## selenium–xenon neutral-atom pair in isolation, lowest state found, a positive value means Xe is the positive end of the dipole
scalar-relativistic r²SCAN results
electric dipole moment μ(r = 2.2 Å): 3.44 D
electric dipole moment μ(r = 2.4 Å): 3.57 D
electric dipole moment μ(r = 2.6 Å): 3.52 D
electric dipole moment μ(r = 2.8 Å): 1.61 D
electric dipole moment μ(r = 3 Å): 1.29 D
electric dipole moment μ(r = 3.25 Å): 0.91 D